{"compound": "bare Si0.5Ge0.5(100), with buckled dimers (p(2×2))", "system": "surface Si atom (bonded to 3 Si and Ge, and to Ru of the adsorbate; 1.7 Å below the adsorbate-free surface's top heavy atom) beside intact adsorbed Ru(EtCp)2, coverage 0.82 per nm²", "method": "r2SCAN on r2SCAN+rVV10 geometries", "remark": "one random arrangement of the alloy; partly dissociated, with a bond stretched by over 18%", "ground-state Bader charge of Si [e]": -0.10, "net Bader charge of the core-ionized silicon atom, core-hole charge included [e]": -1.14}
{"compound": "SiO2/relaxed Si0.75Ge0.25(001)", "system": "O atom (bonded to 2 Si at 1.61 to 1.69 Å with an angle of 116°; 3.0 Å from the defect's centre; 0.4 Å into the amorphous SiO2 from the interface) at a Ge dangling bond (backed by two Si and one Ge) (charge -1; 1.0 Å into the Si0.75Ge0.25 from the interface) in a stack", "method": "HSE06 hybrid DFT", "remark": "one small model of the interface; the alloy is an ordered stand-in", "oxygen partial atomic charge (IAO scheme, ground state) [e]": -0.90}
{"compound": "SiC", "space_group": "P63mc", "system": "6H polytype, in tension along [10-10], other stresses relaxed", "method": "r2SCAN meta-GGA", "lateral strain ε_lat normal to the plane containing the load axis and [-12-10] at 1% longitudinal tensile strain [%]": -0.1, "lateral strain ε_lat normal to the plane containing the load axis and [-12-10] at 2.5% longitudinal tensile strain [%]": -0.2, "lateral strain ε_lat normal to the plane containing the load axis and [-12-10] at 5% longitudinal tensile strain [%]": -0.4, "lateral strain ε_lat normal to the plane containing the load axis and [-12-10] at 7.5% longitudinal tensile strain [%]": -0.6, "lateral strain ε_lat normal to the plane containing the load axis and [-12-10] at 10% longitudinal tensile strain [%]": -0.8, "lateral strain ε_lat normal to the plane containing the load axis and [-12-10] at 12.5% longitudinal tensile strain [%]": -0.9}
{"compound": "amorphous In-Ga oxide (In:Ga = 1:2)", "system": "O atom (bonded to 1 In and 3 Ga; 2.84 Å from the defect) at an O vacancy holding one H (charge -1; as H on metal; the missing O was bonded to 3 In and 1 Ga; nearest metals Ga at 1.8 Å, In at 2.2 Å, In at 2.4 Å, In at 2.7 Å and Ga at 2.8 Å)", "method": "HSE06 on r2SCAN geometries", "remark": "such values missed their lab check; a learned potential made the glass; metals trap two of the electrons, and in HSE06 such forms are almost never as stable as charge +1; includes a lasting rearrangement of the glass", "electric quadrupole coupling constant C_Q of the O-17 nucleus [MHz]": 4.62}
{"compound": "amorphous InGaZnO4 generated with a cooling rate of 3 K/ps", "system": "O atom (bonded to 3 In and 1 Zn; 3.06 Å from the defect) at interstitial H (charge +1; as a hydroxyl; nearest metals Ga at 2.5 Å, In at 2.7 Å, Ga at 2.9 Å, In at 3.1 Å and Zn at 3.1 Å)", "method": "HSE06 on r2SCAN geometries", "remark": "such values missed their lab check; a learned potential made the glass", "electric quadrupole coupling constant C_Q of the O-17 nucleus [MHz]": -2.38}
{"compound": "pyridine adsorbed on diamond(111), with one H on each top C atom", "system": "adsorbed as the whole molecule, 1.14 per square nanometre", "method": "HSE06-D3//r2SCAN+rVV10", "remark": "not checked against measurements", "Ead (negative values indicate attraction to the surface) [eV]": -0.43}
{"compound": "H at a subsurface interstitial site of Mo(111)", "system": "5 H* per cell, areal density 9.7 nm⁻², weakest-binding one moved to its minimum-energy site in the first 2.15 Å under the surface, other H* staying adsorbed", "method": "rev-vdW-DF2", "remark": "this method missed its lab check on pure metals", "ΔE relative to on-surface H [eV]": 0.94}
{"compound": "α-quartz silicon dioxide", "space_group": "No. 154", "system": "complex of a Zr dopant on a Si site and a C dopant on an O site (Zr_Si–C_O), charge +1, spin 1/2, about C1 symmetry, nucleus: Zr with 5 O at 1.89 to 2.58 Å and 1 C at 2.13 Å, part of the defect, 2.13 Å from the atom with the most spin", "method": "r2SCAN on HSE06 geometries", "remark": "a lower, rearranged state exists; the isotropic part lacks core polarization; in a test radical the isotropic part was over 25% off the all-electron value", "⁹¹Zr anisotropic hyperfine coupling constant b (A∥ = a + 2b) [MHz]": -4.70}
{"compound": "amorphous ternary oxide containing gallium and zinc in a mole ratio of 2 to 1", "system": "O atom (bonded to 3 Ga at 1.86 to 1.90 Å), pristine, quenched model 8", "method": "r2SCAN meta-GGA", "remark": "such values missed their lab check; a learned potential made the glass", "electric quadrupole coupling constant C_Q of the O-17 nucleus [MHz]": 5.35, "electric field gradient asymmetry parameter": 0.23}
{"compound": "wurtzite gallium(III) nitride", "space_group": "No. 186", "system": "complex of a Mn dopant on a Ga site and a F dopant on a N site (Mn_Ga–F_N), charge -1, spin 5/2, about C1 symmetry, nucleus: Mn with 3 N at 2.04 to 2.09 Å and 1 F at 2.09 Å, part of the defect and with the most spin", "method": "DD-PBE0 on HSE06 geometries", "remark": "not checked against measurements", "manganese-55 quadrupolar coupling constant [MHz]": 63.2}
{"compound": "AlN(10-10), with one F on each top Al and one H on each top N", "system": "surface Al atom (bonded to F and 3 N, and to N of the adsorbate; 1.2 Å below the adsorbate-free surface's top heavy atom) beside intact adsorbed Hf(NMe2)4, coverage = 1.08/nm2", "method": "r2SCAN ΔSCF on r2SCAN+rVV10 geometries", "remark": "its lab check passed, but had no case like this", "aluminum 2p3/2 core-electron binding energy shift (ΔCEBE) from the same level in the substrate [eV]": 0.76, "initial-state contribution to the Al 2p3/2 core-level shift relative to the substrate peak [eV]": 0.68, "final-state contribution to the Al 2p3/2 core-level shift relative to the substrate peak [eV]": 0.08}
{"compound": "the gas-phase dissociation Hf(SiCl3)(NMe2)3⁻ → Hf(SiCl3)(NMe2)2⁻ + NMe2", "method": "ωB97M-V//ωB97X-D3(BJ)", "remark": "not checked against measurements; a ground state's spin is unsure", "0 K dissociation energy [eV]": 3.95}
{"compound": "beta-Si3N4", "space_group": "P63/m", "system": "Si on N's site next to Ti on Si's site, charge +1, on the N site with 3 Si at 1.73 Å, atom: Ti with 4 N at 1.86 to 2.50 Å and 1 Si at 2.43 Å, part of the defect", "method": "r2SCAN ΔSCF", "remark": "such values missed their lab check, which had only other elements", "initial-state contribution to the Ti 2p core-level shift relative to substitutional Ti on the Si site in charge state 0 [eV]": -0.15}
{"compound": "vapor-phase ligand metathesis of NbBr5 with SiH2Cl2 giving NbHBr4 and SiHBrCl2", "method": "r2SCAN-D4//ωB97X-D3(BJ)", "remark": "not checked against measurements", "ΔH‡ (298 K, singlet path, vs. separated reactants) [kJ/mol]": 61.7}
{"compound": "reaction Rh(acac)(cod)* → Rh(cyclo[CH2CH2CHCHCH2CHCHCH])(acac)* + H* on Rh(111) precovered with 4.5 C2H5 per nm²", "system": "1.57 nm² cell, acac: acetylacetonate, cod: 1,5-cyclooctadiene", "method": "harmonic transition-state theory on optB88-vdW//rev-vdW-DF2", "remark": "the same calculation in rev-vdW-DF2 missed its lab check on clean surfaces' barriers; may be too fast, as any rise to the separated fragments isn't counted", "log10 kf(200 °C) in s⁻¹": 4.1, "log10 kf(300 °C) in s⁻¹": 5.6, "log10 kf(400 °C) in s⁻¹": 6.7}
{"compound": "SiBr3Cl* → SiBr2Cl* + Br* on the Mo/Si-terminated (110) surface of tetragonal MoSi2", "method": "optB88-vdW//rev-vdW-DF2", "remark": "the same calculation in rev-vdW-DF2 missed its lab check; the barrier may be too low, as DFT didn't follow the whole path", "ETS − EIS, with the adsorbed reactant as initial state [eV]": 0.23, "apparent activation barrier, referenced to the gas-phase reactant [eV]": -2.27}
{"compound": "vapor-phase ligand metathesis of CrO2Cl2 with SiH2I2 giving CrO2ClI and SiH2ClI", "method": "CCSD(T)//ωB97X-D3(BJ)", "remark": "not checked against measurements; its basis overbinds saddles with such heavy atoms, so the barrier is probably too low", "ΔH‡ (298 K, singlet path, vs. separated reactants) [kJ/mol]": 88.2}
{"compound": "diamond cubic silicon", "space_group": "No. 227", "system": "complex of substitutional Zn and substitutional Te (Zn_Si–Te_Si), charge +1, spin 1/2, about Cs symmetry, nucleus: Si with 3 Si at 2.32 to 2.36 Å and 1 Zn at 2.39 Å, with the most spin, mean of 2 alike", "method": "PBEsol on HSE06 geometries", "remark": "probably depends on the cell's size", "site spin magnetisation (Voronoi-cell integration) [electrons]": 0.086}
{"compound": "oxygen vacancy in amorphous In–W–Zn–O (In:W:Zn = 3:1:2)", "system": "site-averaged", "method": "DD-PBE0 + transition-state theory with r2SCAN prefactors", "remark": "a learned potential made the glass; not checked against measurements", "common logarithm of the vacancy jump frequency in s⁻¹ over the lowest barrier, charge state +2, at 100 °C": 4.8, "common logarithm of the vacancy jump frequency in s⁻¹ over the lowest barrier, charge state +2, at 250 °C": 7.2, "common logarithm of the vacancy jump frequency in s⁻¹ over the lowest barrier, charge state +2, at 400 °C": 8.5}
{"compound": "a-InGaZnO (In:Ga:Zn = 2:1:3)", "system": "Zn atom (bonded to 4 O; 2.70 Å from the defect) at an O vacancy holding two H (charge 0; as two H on metals; the missing O was bonded to 2 In and 2 Zn; nearest metals In at 2.2 Å, In at 2.2 Å, Zn at 2.4 Å, Zn at 3.1 Å and Zn at 3.1 Å)", "method": "r2SCAN meta-GGA", "remark": "such values missed their lab check; a learned potential made the glass", "⁶⁷Zn quadrupole coupling constant (C_Q) [MHz]": 15.4, "electric field gradient asymmetry parameter": 0.30}
{"compound": "Y-doped, O-deficient tetragonal Hf0.75Zr0.25O2 (P42/nmc) with Y on 12.5% of cation sites and compensating vacancies on 3.12% of O sites", "system": "zero stress, one Hf21Zr7Y4O62 special quasirandom structure (SQS)", "method": "GGA-PBEsol", "remark": "the same calculation in r2SCAN+rVV10 missed its lab check", "εr^S (static, mean)": 37.3, "lowest principal clamped static permittivity ε^S": 26.4, "median principal value of the static relative permittivity tensor, constant strain": 38.8, "maximum principal value of the clamped static dielectric tensor (constant strain)": 46.7}
{"compound": "ZB gallium(III) arsenide", "system": "interstitial Fe atom (Fe_i), charge +1, spin 3/2, about C3v symmetry, nucleus: As with 4 Ga at 2.39 to 2.46 Å, 5.01 Å from the atom with the most spin", "method": "HSE06 hybrid DFT", "remark": "the isotropic part lacks core polarization; in a test radical the isotropic part was over 25% off the all-electron value", "⁷⁵As isotropic hyperfine coupling constant a_iso [MHz]": 5.38, "b(⁷⁵As) (anisotropic hf term, A∥ = a + 2b) [MHz]": 0.72}
{"compound": "amorphous In-Ga-Zn oxide (In:Ga:Zn = 1:1:2)", "system": "Ga atom (bonded to 4 O; 3.84 Å from the defect) at interstitial H (charge -1; as a hydroxyl; nearest metals Zn at 2.5 Å, Zn at 2.6 Å, Ga at 2.7 Å, In at 2.9 Å and Zn at 3.0 Å)", "method": "r2SCAN meta-GGA", "remark": "not checked against measurements; a learned potential made the glass; metals trap two of the electrons, and in HSE06 such forms are almost never as stable as charge +1; includes a lasting rearrangement of the glass; without the cell's charged background, about 0.2 eV higher per unit of positive charge; with the core hole its sign may differ", "ΔEB(Ga 1s, initial state) with respect to the pristine-film Ga average [eV]": 0.08, "Ga 1s binding energy shift in the initial-state approximation, relative to the same atom without the defect [eV]": -0.05}
{"compound": "Tl-doped Si3Ge (P-4m2, 1.5×10²¹ cm⁻³, 4.17% of Si sites substituted)", "system": "ordered-alloy crystal, periodically repeated neutral dopant, C2v site next to 2 Si and 2 Ge, fixed undoped r2SCAN cell, no spin–orbit coupling", "method": "HSE06 on r2SCAN geometries", "remark": "not checked against measurements; another form is close in energy, and other methods may prefer it", "energy of the conduction-band valley on the Γ→Z line at 0.33 of its length relative to the CB minimum, undoped host [eV]": 0.180, "change upon doping in the energy offset from the CBM of the conduction valley at fractional position 0.33 on the path from Γ to Z [eV]": 0.007}